DFT results

a shorted capacitor of wurtzite Al0.67Sc0.33N (0001) on Mo(110) and under Ru(0001) (8 cation planes thick, ordered alloy with zigzag chains of the rarer cation, bcc Mo and hcp Ru strained to fit the film, abrupt single-domain model, polarized toward the top interface, at the interface that the polarization points away from) was studied in r2SCAN+rVV10 (remark: not checked against measurements), where its distance between the film's outermost cation plane and the first electrode plane equals 2.55 angstrom, its corrugation of the electrode plane nearest the film equals 0.29 angstrom, its Q_Bader/A of the electrode's nearer half equals 3.36 e/nm², its average net charge on the film's outermost nitrogen atoms from Bader analysis equals -2.01 e and its largest outward offset of the film's N from its terminal cation layer equals 0.86 angstrom.

Within r2SCAN+rVV10, a top La atom (originally bonded to 8 Cl) carrying 1 SMe2 on LaCl3(10-10) (1.96 nm^2 surface supercell) is found to have a Bader charge q of the lanthanum atom of 2.12 e, a sum of the Bader charges of the ligands of 0.09 e, a Δz of the La atom (positive outward) of 0.18 angstrom, a length of the shortest bond between La and a surface atom of 2.92 angstrom and a remaining surface coordination of the La atom, ligands excluded of 8.

An O atom (neighbours Zn at 1.91 Å (which has 3 O), Zn at 1.98 Å (4 O), Zn at 2.10 Å (4 O), In at 2.36 Å (5 O); 2.61 Å from the defect) at an O vacancy (charge 0; the missing O was bonded to 2 In and 2 Zn; nearest metals Zn at 1.8 Å, In at 2.2 Å, In at 2.2 Å, Zn at 2.4 Å and Zn at 3.1 Å) in a-InZnO (In:Zn = 1:3) (1 eV line broadening, absolute energy scale set by the measured peak of ZnO) was studied in r2SCAN with a full core hole (remark: such values missed their lab check; a learned potential made the glass; it may ionize in a larger cell), where its onset energy of the oxygen K-edge NEXAFS spectrum at the 0.25 Mb level equals 531.40 eV, its O K-edge XAS intensity-weighted average energy (IWAE, 528–548 eV) equals 538.52 eV, its 1st peak energy in O K-XANES (of 4 peaks) equals 533.2 eV, its E_peak (O K-edge XAS, 2nd of 4 peaks) equals 534.7 eV, its O K-edge absorption peak energy (3rd of 4 peaks) equals 543.9 eV and its X-ray absorption peak energy Ep (O K edge, 4th of 4 peaks) equals 546.0 eV.

Vacancy-mediated migration of Ir in ZrSi2 (space group #63) (substitutional on the Si site, bound to V_Si, lattice parameters c < a < b) was studied in RPBE on r2SCAN geometries (remark: not checked against measurements; activation energies built on it missed their lab check), where its migration energy along [001] equals 1.42 eV, its upper estimate of the hopping barrier for two-dimensional migration within the (010) plane equals 1.46 eV, its upper limit on the migration energy for diffusion in all three dimensions equals 1.74 eV and its peak energy of the highest impurity–vacancy exchange step, measured from the most strongly bound impurity–vacancy pair equals 1.42 eV.

Ti-alloyed polar Pca2₁ ZrO2 with Ti on 12.5% of cation sites ((001) film with εxx = εyy = -2% in the film plane, one Zr28Ti4O64 SQS supercell, homogeneous reversal via space group Pbcm, O atoms traversing the cation planes) was studied in HSE06 on r2SCAN+rVV10 geometries (remark: not checked against measurements), where its ΔEsw (switching barrier) equals 109.4 meV per formula unit.

Within HSE06, tetragonal-phase ZrO2 (P42/nmc) with substitutional carbon on 1.56% of the anion sublattice and 1.56% of oxygen sites left empty as compensating vacancies (relaxed lattice, Zr32CO62 simulation cell) (remark: the same calculation in r2SCAN+rVV10 missed its lab check) is found to have a direction-averaged clamped-strain static permittivity of 48.7, a lowest eigenvalue of the clamped static dielectric tensor of 19.4, an ε2^S (static, ε1^S ≤ ε2^S ≤ ε3^S, principal values) of 61.5 and a largest principal static relative permittivity ε^S of 65.1.

Within harmonic transition-state theory on r2SCAN+rVV10//rev-vdW-DF2, the reaction Co(EtCp)* → Co(cyclo[C(CHCH3)CHCHCHCH])* + H* on Co(0001) (remark: the same calculation in rev-vdW-DF2 missed its lab check on barriers; an adsorbate's ring lies on the surface, and has nearly left its metal; the barrier may be too low, as DFT didn't follow the whole path) is found to have a log10 of the reverse rate coefficient in s⁻¹ per surface site at 300 °C, for unit coverages of the reacting species of 5.1.

the reaction SiH2Cl2* → SiHCl2* + H* on Si-terminated C54-TiSi2(111) precovered with 4.4 CH3CH(CH3)O per nm² (1.36 nm² cell) was studied in optB88-vdW//rev-vdW-DF2 (remark: the same calculation in rev-vdW-DF2 missed its lab check on clean surfaces' barriers; the surface itself rearranges; the layer rearranges into a lower form than its reference; an adsorbed state may be short-lived; the layer has a lower arrangement that the search missed; counts from the reactant's rearranged layer; the top may be too high, as its layer is in a higher form than the reactant's; the search may have missed a lower arrangement of the layer; getting through the layer probably has a higher barrier), where its reaction barrier measured from the adsorbed reactant equals 1.24 eV.

Within PBEsol, the band of the O-H stretch of OH bonded to Sn (3 modes per cell) at the reacting site before the step Sn-O-H* + HfCl4 → Sn-O-HfCl3* + HCl (earlier: SnCl4 binds at O-H and loses Cl as HCl, then H2O replaces the grafted group's Cl with OH, releasing HCl (three times)) on α-cristobalite SiO2(101) with 4.9 single silanols per nm² (1.6 nm² cell) (remark: such values missed their lab check in r2SCAN+rVV10) is found to have an intensity-weighted mean harmonic frequency of 3677 cm^-1.

the reaction Ir(hfac)(CO)2* + H* → Ir(CO)2* + Hhfac* on Ir(100) (Hhfac: hexafluoroacetylacetone (enol), hfac: hexafluoroacetylacetonate) was studied in RPBE//rev-vdW-DF2 (remark: the saddle is only one stage's, and another may be higher; the barrier may be too low, as DFT didn't follow the whole path; DFT didn't follow the whole path), where its ETS − EIS, with the reactants adsorbed separately as the initial state equals 0.87 eV.

cyclo[C(CH2CH3)(SiH3)CHCHCHCH]* → EtCp* + SiH3* on Co/Si-terminated CoSi2(110) was studied in harmonic transition-state theory on r2SCAN+rVV10//rev-vdW-DF2 (remark: the same calculation in rev-vdW-DF2 missed its lab check on barriers; a lower path, on which other bonds change too, may exist; it probably has a faster way to split), where its log10 kf(200 °C) in s⁻¹ equals -9.1, its log10 kf(300 °C) in s⁻¹ equals -5.1, its log10 kf(400 °C) in s⁻¹ equals -2.3, its log10 of the reverse rate coefficient in s⁻¹ per surface site at 300 °C, for unit coverages of the reacting species equals -12.0 and its log10 of the reactive sticking coefficient at 300 °C equals -7.0.

Within r2SCAN+rVV10, the band of the Mo-Cl stretch of Cl bonded to Mo (mixed with the La-O stretch of O bonded to La and Mo; one mode per cell) at the reacting site after the step MoO2Cl2 → MoO2Cl* + Cl* on bare hexagonal La2O3(0001) (1.2 nm² cell) (remark: not checked against measurements; the product may have lower forms) is found to have a surface-normal component of the infrared intensity per cell of 9.2 km/mol.

Within r2SCAN, an O atom (bonded to 1 In and 2 Ga; 2.94 Å from the defect) at interstitial H (charge -1; as a hydroxyl; nearest metals Ga at 2.5 Å, Ga at 2.7 Å, In at 2.7 Å, In at 2.7 Å and Zn at 2.8 Å) in amorphous In-Ga-Zn-O (In:Ga:Zn = 1:4:1) (remark: not checked against measurements; a learned potential made the glass; metals trap two of the electrons, and in HSE06 such forms are almost never as stable as charge +1; includes a lasting rearrangement of the glass; without the cell's charged background, about 0.2 eV higher per unit of positive charge; with the core hole its sign may differ) is found to have an O 1s binding energy shift in the initial-state approximation, relative to the O mean in the pristine film of -0.51 eV and an initial-state ΔBE(O 1s) vs. the same atom without the defect of -0.37 eV.

The N-Ge pair (N_i–Ge_Ga) in wurtzite GaN (charge +1, spin 1/2, about C1 symmetry, nucleus: N with 1 N at 1.33 Å and 2 Ga at 1.89 to 1.90 Å, part of the defect and with the most spin) was studied in r2SCAN on HSE06 geometries, where its quadrupolar coupling constant CQ for nitrogen-14 equals -4.03 MHz and its N↑ − N↓ in the atom's Voronoi cell equals 0.504 electrons.

the product complex of the gas-phase ligand exchange InCl3 + In(CH3)3 → In(CH3)Cl2 + In(CH3)2Cl (singlet) was studied in PBE0-D3(BJ)//ωB97X-D3(BJ) (remark: not checked against measurements), where its relative enthalpy at 298 K (vs. separated reactants) equals -196.4 kJ/mol.

An O atom (bonded to 1 In and 2 Ga; to 2 In and 2 Ga without the defect; 3.30 Å from the defect) at an O vacancy (charge 0; the missing O was bonded to 1 In and 2 Ga; nearest metals Ga at 1.4 Å, Ga at 1.5 Å, In at 3.3 Å, In at 3.4 Å and Ga at 3.5 Å) in amorphous In-Ga-Zn oxide (In:Ga:Zn = 1:2:1) was studied in HSE06 on r2SCAN geometries (remark: such values missed their lab check; a learned potential made the glass; includes a lasting rearrangement of the glass), where its NQCC C_Q for ¹⁷O equals 5.26 MHz.

Within rev-vdW-DF2, H2* → 2 H* on ethylbenzene-precovered Ru(10-15) (2.4 PhEt nm⁻²) (1.69 nm² cell, PhEt: ethylbenzene) (remark: not checked against measurements; an adsorbed state may be short-lived; it may split as it lands) is found to have a reaction energy with each species adsorbed separately of -1.26 eV.

An ordered monolayer of the phosphonic acid C8H19O3P (R-PO(OH)2 → RPO3H* + ½ H2, R = octyl) on pristine Cu(110) (4.46 molecules/nm², 2 per cell) was studied in BEEF-vdW on rev-vdW-DF2 geometries (remark: not checked against measurements; a thicker slab binds a little more weakly), where its reaction energy per molecule relative to the uncoated surface and gas-phase molecules (negative = favorable) equals -1.88 eV.

An O atom (bonded to 1 Ga and 2 Zn; 3.33 Å from the defect) at an O vacancy (charge +2; the missing O was bonded to 2 Ga and 1 Zn; nearest metals Zn at 2.8 Å, Ga at 2.9 Å, Ga at 3.0 Å, Zn at 3.0 Å and Ga at 3.3 Å) in a-GaZnO (Ga:Zn = 1:2) was studied in r2SCAN (remark: not checked against measurements; a learned potential made the glass; includes a lasting rearrangement of the glass; without the cell's charged background, about 0.2 eV higher per unit of positive charge; with the core hole its sign may differ), where its O 1s binding energy shift in the initial-state approximation, relative to the O mean in the pristine film equals 0.23 eV and its initial-state ΔBE(O 1s) vs. the same atom without the defect equals 0.20 eV.

the dissociation NH3* → NH2* + H* on the Mo(110) surface precovered with 1.1 toluene molecules per nm² (cell cross-section 1.75 nm^2) was studied in harmonic transition-state theory on optB88-vdW//rev-vdW-DF2 (remark: the same calculation in rev-vdW-DF2 missed its lab check on clean surfaces' barriers), where its log10 kf(200 °C) in s⁻¹ equals 6.1, its log10 kf(300 °C) in s⁻¹ equals 7.2, its log10 kf(400 °C) in s⁻¹ equals 7.9 and its log10 of the reverse rate coefficient in s⁻¹ per surface site at 300 °C, for unit coverages of the reacting species equals -1.1.

An O atom (bonded to 2 In and 1 Ga; to 1 In and 2 Ga without the defect; 2.43 Å from the defect) at interstitial H (charge -1; as a hydroxyl; nearest metals Ga at 2.3 Å, In at 2.6 Å, In at 2.8 Å, Ga at 3.0 Å and In at 3.3 Å) in a-InGaO (In:Ga = 3:1) was studied in r2SCAN (remark: such values missed their lab check; a learned potential made the glass; the structure isn't a minimum in HSE06; it may ionize in a larger cell; metals trap two of the electrons, and in HSE06 such forms are almost never as stable as charge +1; includes a lasting rearrangement of the glass; the sign means little, as η is near 1), where its NQCC C_Q for ¹⁷O equals 5.37 MHz and its EFG asymmetry parameter η equals 0.91.

Within PBE0-D3(BJ)/SMD//B3LYP-D4, the aqueous cleavage of the Si-O bond of Si(OH)2-O in the ring Si(OH)2O(SiH2O)3 (a cluster model of SiO2) by HF2⁻ with NH4⁺ (3 further explicit waters, etchant at 1 mol/L, its parts already together, associative path) (remark: this method missed its lab check; the change with temperature is unreliable) is found to have a log10 of the reaction rate per bond in 1/s from the Eyring equation at 80 °C with the preassociated etchant complex at 1 M of 3.8.

The reaction Al* + 3 F* + 3 iPrOH(g) → Al vacancy + Al(OiPr)3(g) + 3 HF(g) at a top Al atom (originally bonded to 6 F) on alpha-AlF3 (01-12), 6-fold coordinated site (1.92 nm^2 surface supercell) was studied in ωB97M-V//r2SCAN+rVV10 (remark: r2SCAN+rVV10 missed its lab check on which materials etch), where its overall reaction energy, normalised to the number of atoms removed equals 6.94 eV.

Within RPBE//r2SCAN+rVV10, the reaction OH* + H2S → SH* + H2O (surface group's replacement) on bixbyite In2O3(111) ALD starting surface with 3.4 bridging hydroxyls (OH) per nm² (periodic surface cell, 1.78 nm²) (remark: not checked against measurements) is found to have an E_ads before reaction (negative = bound) of -0.04 eV.

Within PBEsol, rock salt GaN with Li on 12.5% of the cation sites and P on 12.5% of the cation sites (stress-free, one quasi-random Ga36Li6P6N48 cell) (remark: the same calculation in r2SCAN+rVV10 missed its lab check) is found to have an energy above the wurtzite phase of 544.4 meV per formula unit.

Within HISS, W on Hf's site near the interface of amorphous HfO2 on monolayer WS2 (2.2 Å into the amorphous HfO2 from interface 1, at a site bonded to 7 O) (remark: one site in one model; not converged with the cell's size; its depth differs with its charge; the same calculation in HSE06 missed its lab check) is found to have an Et − EV (+2/+1, ML WS2) of 1.67 eV.

Within HSE06, the Zr-Si pair (Zr_Al–Si_Al) in alpha-Al2O3 (charge -1, spin 1/2, about C1 symmetry, nucleus: Al with 6 O at 1.71 to 2.15 Å, 3.38 Å from the atom with the most spin) (remark: this charge is never the stable one) is found to have a ²⁷Al nuclear quadrupole coupling constant (NQCC) of -12.2 MHz, an EFG asymmetry parameter η of 0.43, a N↑ − N↓ in the atom's Voronoi cell of 0.004 electrons, a Ns↑ − Ns↓ in the atom's PAW sphere of 0.002 electrons, a p-projected spin magnetization within the atom's PAW sphere of 0.001 electrons and a d-orbital spin population in the atom's PAW sphere of 0.001 electrons.

the ligand-exchange reaction Si(CH3)3(N(CH3)2) + SiCl(CH3)3 → SiCl(CH3)2(N(CH3)2) + Si(CH3)4 in the gas phase was studied in transition-state theory with Eckart tunneling on ωB97M-V//ωB97X-D3(BJ) (remark: not checked against measurements), where its log₁₀[k∞(100 °C)/(cm³ molec⁻¹ s⁻¹)] equals -46.0, its log₁₀[k∞(200 °C)/(cm³ molec⁻¹ s⁻¹)] equals -39.6, its log₁₀[k∞(300 °C)/(cm³ molec⁻¹ s⁻¹)] equals -35.4 and its log₁₀[k∞(400 °C)/(cm³ molec⁻¹ s⁻¹)] equals -32.5.

Within RPBE on rescaled r2SCAN geometries, a freestanding 0.73-nm-thick (110)-oriented thin film of Ta2Si (space group #140) (atomic layers: 7, termination: Ta on Si (both surfaces), as-cut outer layer spacing: 0.75 Å) (remark: this method missed its lab check on elements' work functions) is found to have a work function of 3.90 eV.

Within HSE06, substitutional P on the Ge site (P_Ge) in ordered GeSe0.75S0.25 (space group #2) (ordered alloy, 2i site coordinated by 1 S and 2 Se, mean distance 2.53 Å) (remark: this method missed its lab check) is found to have a trap level Et − Ev (-/+) of 0.90 eV and a trap depth Ec − Et (-/+) of 0.56 eV.

Within HSE06, V_O + N near the Al2O3/In0.5Ga0.5As(001) interface with cation termination (depth 0.1 Å in In0.5Ga0.5As from interface 1, upper cation-terminated In0.5Ga0.5As(001)/Al2O3 interface) (remark: one site in one model; a metastable level; includes a wider rearrangement of the stack; this method missed its lab check) is found to have an Et − Ev (0/-1), In0.5Ga0.5As of 0.26 eV.

w-ZnO with 4.17% Al and 2.08% compensating vacancies on the cation sublattice (fully relaxed, one Zn45Al2O48 SQS, uniform switching through the layered hexagonal (P6_3/mmc) structure) was studied in HSE06 on r2SCAN+rVV10 geometries, where its calculated Eg (at the transition state) equals 2.72 eV.